| formula | space group | case | theory | remark | result |
|---|---|---|---|---|---|
| Rb2NiO2 | No. 139 | - | r2SCAN+U | - | theoretical minimum direct band gap 2.74 eV; theoretical energy gap including spin-orbit interaction 2.63 eV |
| Tm5Pt2Te2 | No. 63 | temperature: 300 | r2SCAN | without scattering by electrons; metallic, and in good metals electrons carry most of the heat; the lattice part leaves out scattering by electrons, so may be too high | max. principal κ_L (300 K, BTE, r2SCAN) 1.41 W/m-K; average LTC at 300 K excluding isotope scattering, from r2SCAN Boltzmann transport calculations 1.05 W/m-K; phononic thermal conductivity κ_ph parallel to the crystallographic a axis at 300 K from the BTE at the r2SCAN level 1.41 W/m-K; lattice thermal conductivity along the b axis at 300 K (BTE, r2SCAN) 0.98 W/m-K; lattice thermal conductivity κ_L in the c direction at 300 K from the phonon BTE with the r2SCAN functional 0.76 W/m-K |
| Mn5As4 | No. 36 | (1 3 0) surface | r2SCAN | - | work function φ 4.60 eV |
| Co4Be3B | No. 123 | (1 0 3) surface | PBEsol | - | work function φ 4.92 eV |
| YTh3 | No. 221 | - | PBEsol | - | intrinsic resistivity at 300 K 32.8 micro-ohm cm |
| Ag2CuSbSe4 | No. 82 | - | HSE06 | - | theoretical minimum direct band gap 0.29 eV; theoretical energy gap including spin-orbit interaction 0.23 eV |
| hafnium(IV) selenide (HfSe2) | No. 164 | - | r2SCAN+rVV10 | - | phononic thermal conductivity κ_ph parallel to the crystallographic a axis at 300 K from the BTE at the r2SCAN level 11.48 W/m-K; lattice thermal conductivity along the b axis at 300 K (BTE, r2SCAN) 11.48 W/m-K; lattice thermal conductivity κ_L in the c direction at 300 K from the phonon BTE with the r2SCAN functional 2.22 W/m-K; phonon mean free path at which the normalized cumulative κ_L reaches 0.5 (BTE with r2SCAN, T = 300 K) 69.5 nm; average LTC at 300 K excluding isotope scattering, from r2SCAN Boltzmann transport calculations 8.47 W/m-K; four-phonon contribution to the total scattering rate of heat-carrying phonons at 300 K (BTE, r2SCAN) 5.8 % |
| Sr2Ag5Zn5 | No. 47 | - | r2SCAN | - | volume per atom 19.9 Å^3/atom |
| RbNaSnTe5 | No. 140 | - | HSE06, with r2SCAN's spin-orbit correction | - | theoretical band gap energy E_g of the photodiode material 0.77 eV |
| Ba2InTaO6 | Fm-3m | - | HSE06 | - | theoretical minimum direct band gap 5.93 eV; theoretical energy gap including spin-orbit interaction 5.84 eV |
| Cu2MgGeSe4 | No. 31 | - | r2SCAN | - | volume per atom 22.6 Å^3/atom |
| orthorhombic SrNbO3 | - | - | r2SCAN+rVV10 | - | theoretical E_g 0.00 eV |